r²SCAN predicts that Al substituting for Sc at the Σ3 (112)[1-10] symmetric tilt grain boundary in L1_2 Al3Sc (1 antisite/1.64 nm²) (remark: not checked against measurements) has a segregation energy at the most stable site, relative to a substitutional site in bulk Al3Sc (negative = favorable segregation) of -1.72 eV.